{"formula": "Fe2(HPO3)F2", "sg": "Pnma, #62", "xc": "r2SCAN+U", "remark": "without LO-TO splitting", "maximum zone-center phonon frequency (no LO-TO splitting) [cm^-1]": 2566}
{"formula": "Bi4O7", "sg": "P-1, #2", "xc": "DFT (r2SCAN)", "Raman shift Δν̃ of the most intense peak [cm^-1]": 629, "area percentage of the strongest Raman peak": 25, "Raman scattering efficiency S of the strongest mode [×10⁻⁹ per cm per sr]": 2800, "Raman efficiency (total) [×10⁻⁹ per cm per sr]": 11000, "average high-frequency dielectric constant ε_∞": 6.09}